{"formula": "Ba2TiMnO6", "sg": "P4/mmm, No. 123", "xc": "GGA-PBEsol", "remark": "not the ground state; doubtful", "average DOS within approximately ±0.2 eV of the Fermi level [states/eV per atom]": 0.168, "degree of spin polarisation around EF [%]": 97.96}
{"formula": "B2 TiZn", "sg": "Pm-3m, No. 221", "case": "-1.6% isotropic strain within the (001) plane", "xc": "PET-MAD-S 1.6 (machine-learned potential)", "strain energy per atom [meV atom⁻¹]": 0.745, "half-trace of the in-plane stress tensor (compression negative) [GPa]": -0.336}
{"formula": "rutile HfO2", "sg": "P42/mnm", "case": "+2% biaxial strain in the (001) plane", "xc": "GGA-PBE", "wavenumber of the lowest-lying optical phonon at the Brillouin zone centre (negative if imaginary) [cm-1]": 94.34, "direction-averaged optical dielectric constant": 4.622, "measured": "unstrained HfO2 (phase not stated): electronic permittivity 4 (from refractive index squared)"}
{"formula": "HfSSe", "case": "atomically thin sheet, strained +2.4% along both in-plane axes", "xc": "GGA-PBEsol", "remark": "doubtful", "ionization energy [eV]": 6.01}
{"formula": "LiSbTe2", "sg": "R-3m, No. 166", "xc": "GGA-PBEsol", "C13 [GPa]": 25.62, "C33 [GPa]": 54.68, "C44 [GPa]": 27.13}
{"formula": "Hf3Ta3Al6C10", "sg": "P-3m1, No. 164", "xc": "GGA-PBEsol", "volume per atom [Å³/atom]": 11.4}
{"formula": "Pb4S3Se", "sg": "R-3m, No. 166", "case": "-0.8% [0001] uniaxial strain", "xc": "GGA-PBE", "calculated minimum vertical band gap [eV]": 0.453}
{"formula": "GaB2N2P", "sg": "Amm2", "case": "on the lattice of AlB2N2P", "xc": "PBE0", "calculated minimum vertical band gap [eV]": 2.327}
{"formula": "rutile SnO2", "sg": "P42/mnm", "xc": "GGA-PBE", "calculated band gap Eg [eV]": 1.01, "measured": "band gap 3.5 eV (n-type electrode)"}
{"formula": "In3Ga2AlAs6", "sg": "C222, No. 21", "xc": "GGA-PBEsol", "shear modulus (VRH average) [GPa]": 32.60, "Young's modulus E in the Hill approximation [GPa]": 83.22, "VRH Poisson's ratio": 0.277, "calculated Vickers hardness (empirical relation) [GPa]": 4.922, "longitudinal acoustic velocity (polycrystalline average) [km s⁻¹]": 4.484, "speed of sound (shear waves, polycrystal) [km s⁻¹]": 2.492}
{"formula": "Mg3ZnO4", "sg": "Cmmm, No. 65", "xc": "GGA-PBE", "volume per atom [Å³/atom]": 9.8}
{"formula": "FeB-type YCu", "sg": "Pnma, No. 62", "xc": "r2SCAN meta-GGA", "volume per atom [Å³/atom]": 21.5}
{"formula": "Zn2SSe", "sg": "P3m1, No. 156", "case": "+1% isotropic strain within the (0001) plane", "xc": "GGA-PBEsol", "εs": 9.7}
{"formula": "Li3Hg", "sg": "Fm-3m", "case": "+1.6% biaxial strain in the (110) plane", "xc": "MACE-MPA-0 (machine-learned potential)", "strain energy per atom [meV atom⁻¹]": 1.434, "half-trace of the in-plane stress tensor (compression negative) [GPa]": 0.789}
{"formula": "Ni6Al7In2", "sg": "R3, No. 146", "xc": "RPBE", "average DOS within approximately ±0.4 eV of the Fermi level [states/eV per atom]": 0.300}
{"formula": "FeCoPt2", "sg": "Cmmm, No. 65", "case": "+1.5% shear, axes [001] and [010]", "xc": "PET-OMat-S (machine-learned potential)", "strain energy per atom [meV atom⁻¹]": 1.083, "shear stress τ [GPa]": 1.673}
{"formula": "KHF2", "sg": "I4/mcm, No. 140", "case": "-2.4% isotropic strain within the (110) plane", "xc": "HSE06@PBE", "calculated minimum vertical band gap [eV]": 9.909}
{"formula": "Ti5Co11", "sg": "P4mm, No. 99", "xc": "GGA-PBEsol", "enthalpy of formation [eV/atom]": -0.25}
{"formula": "Nb2O5", "sg": "Pbam, No. 55", "xc": "HSEsol", "calculated minimum vertical band gap [eV]": 3.993, "measured": "Nb2O5 (orthorhombic, Pbam): band gap 3.5 eV"}
{"formula": "SnSiO4", "sg": "P2, No. 3", "xc": "SevenNet-l3i5 (machine-learned potential)", "shear modulus (VRH average) [GPa]": 17.48, "Young's modulus E in the Hill approximation [GPa]": 41.94}
{"formula": "KCrSe2", "sg": "R-3m, No. 166", "case": "+0.5% isotropic strain within the (0001) plane", "xc": "PW91", "maximum local spin moment [Bohr magnetons]": 3.120}
{"formula": "akimotoite (MgSiO3)", "case": "+2% [0001] uniaxial strain", "xc": "GGA-PBEsol", "a-axis lattice constant [Å]": 4.735, "c lattice constant [Å]": 13.86, "density [g/cm³]": 3.717, "average nearest-neighbor distance [Å]": 1.822, "shortest Si–neighbor distance in the first coordination shell [Å]": 1.776, "maximum distance from Si to its first-shell neighbors [Å]": 1.831, "measured": "unstrained MgSiO3 (akimotoite, R-3): a = 4.744, c = 13.566 Å (298 K); unstrained MgSiO3 (ilmenite type, R-3): density 3.81 g/cm³ (from unit cell)"}
{"formula": "NaLiTaNbO6", "sg": "R3, No. 146", "xc": "MACE-MPA-0 (machine-learned potential)", "incompressibility [GPa]": 98}
{"formula": "CuBiF4", "sg": "Cmmm, No. 65", "case": "at p = 12 GPa", "xc": "SevenNet-0 (machine-learned potential)", "volume per atom [Å³/atom]": 13.9}